Simulation summary

[DD-PBE0 on HSE06 geometries] β-N4Si3 in P6_3/m, oxygen at an interstitial site neighboring a silicon vacancy, q = +3, S = 1/2, approximately C1 symmetry: net spin on all the N atoms = 0.89 electrons, net spin on all the O atoms = 0.05 electrons, net spin on all the Si atoms = 0.05 electrons